Computed values

* amorphous SiO2 with 1.4 free OH per nm², etch step (*O)3Si(OH) + HF(g) + H2O(g) → (*O)3SiF + H2O(g) + H2O(g) (HF replacing OH, with H2O as the proton's relay), at the Si that starts bonded to O at 1.62, O at 1.64, O at 1.64 and O at 1.66 Å, whose 1.62 Å bond breaks, 1.45 nm² cell: HSE06-D3(BJ)//r2SCAN+rVV10 with a ωB97M-V cluster correction (remark: not checked against measurements; a lower adsorbed state, with the proton already passed, may exist; one patch of a glass that a learned potential made; one site of one small amorphous model; the surface is metastable, as it has a lower form) energy change on co-adsorbing the two unreacted molecules (negative means bound) -0.96 eV